Q: What does r²SCAN+rVV10 give for the reaction NH3(g) → NH2* + H* (dissociative adsorption; NH2 goes to the Ga atom and H to the N atom) at two bonded surface atoms (bare Ga and bare N) on clean GaN(10-10) (1.32 nm² cell) (remark: a state may be no true minimum)?
A: The length of the new N-Ga bond in the product is 1.86 Å and the length of the new H-N bond in the product is 1.02 Å.